optB86b-vdW on r2SCAN geometries gives Ag impurity in RhAl (#221) (chemical potentials bounded by the elemental phases or spontaneous vacancy formation, competing compounds not considered) (remark: the same calculation in r2SCAN missed its lab check; this route is in doubt) an equilibrium E<sub>a</sub> for Rh-vacancy-assisted diffusion from the ground-state site, Rh-rich of 7.29 eV and an Al-rich equilibrium activation enthalpy of diffusion via V_Rh, with its most stable site as the zero of energy of 3.11 eV.